First-principles data

According to PBEsol, Zr<sub>2</sub>TiRh<sub>3</sub> (P4/mmm) (remark: without LO-TO splitting) has a highest optical phonon frequency at Γ of 252 1/cm.
According to SevenNet-l3i5 (machine-learned potential), AgBiOTe (P4/nmm) (remark: doubtful: the differences between the cells may be largely numerical noise or rounding; without LO-TO splitting) has a highest optical phonon frequency at Γ of 354 1/cm.
According to r²SCAN, CaLaRhPt (Amm2) (lattice parameters set to CaLaRhNi values) (remark: without LO-TO splitting) has a highest optical phonon frequency at Γ of 200 1/cm.
At the r²SCAN level, NaAuSnSe<sub>2</sub> (P2/c) (remark: without LO-TO splitting) shows a highest optical phonon frequency at Γ of 240 1/cm.